Within r2SCAN, hexagonal CaAl₃ [P6₃/mmc] is found to have a density of 2.39 g/cm³, an energy above competing phases of 73 meV/atom, a cohesive energy of 3.41 eV/atom and a states at Fermi level of 0.50 per eV per atom. cubic Ni₈Pd₃As₄ [Fm-3m] was studied in r2SCAN, where its density equals 9.75 g/cm³, its energy above competing phases equals -15 meV/atom, its cohesive energy equals 4.33 eV/atom and its states at Fermi level equals 0.29 per eV per atom. triclinic In₇RhSe₂₀ [P1] was studied in r2SCAN+rVV10, where its density equals 5.31 g/cm³, its energy above competing phases equals 96 meV/atom and its cohesive energy equals 3.19 eV/atom. Within r2SCAN, Pd13Al2 [P-1] is found to have a density of 10.81 g/cm³, an energy above competing phases of 19 meV/atom, a cohesive energy of 4.38 eV/atom and a states at Fermi level of 1.06 per eV per atom. Within r2SCAN, rhombohedral Fe₂Ni₂Ga [R-3m] is found to have a density of 8.51 g/cm³, an energy above competing phases of 51 meV/atom, a cohesive energy of 4.46 eV/atom and a states at Fermi level of 0.84 per eV per atom. orthorhombic Hf₄SiC₂ [Cmcm] was studied in r2SCAN, where its density equals 11.79 g/cm³, its energy above competing phases equals 67 meV/atom, its cohesive energy equals 7.42 eV/atom and its states at Fermi level equals 0.33 per eV per atom. trigonal Ca₃La₂Ag₃SbF₁₈ [P3] was studied in r2SCAN, where its density equals 5.35 g/cm³, its energy above competing phases equals 56 meV/atom and its cohesive energy equals 4.88 eV/atom. Within r2SCAN, Ca2Ru3O8 [C2/m] is found to have a density of 5.11 g/cm³, an energy above competing phases of 35 meV/atom and a cohesive energy of 5.36 eV/atom. Within r2SCAN, BaCuSeF [P4/nmm] is found to have a density of 6.07 g/cm³, an energy above competing phases of -26 meV/atom and a cohesive energy of 4.59 eV/atom. When Ga2GeO5 (Pnnm) is measured, the density is 4.98 g/cm³. Within r2SCAN, orthorhombic Ga₂GeO₅ [Pnnm] is found to have a density of 4.94 g/cm³, an energy above competing phases of 14 meV/atom and a cohesive energy of 4.94 eV/atom. Within r2SCANh, Ag4Ir3W(SO4)8 [P-1] is found to have a density of 5.33 g/cm³ and an energy above competing phases of 54 meV/atom. Within r2SCAN, rhombohedral Hf₂Nb₂C₃ [R-3m] is found to have a density of 10.40 g/cm³, an energy above competing phases of 8 meV/atom, a cohesive energy of 7.80 eV/atom and a states at Fermi level of 0.24 per eV per atom.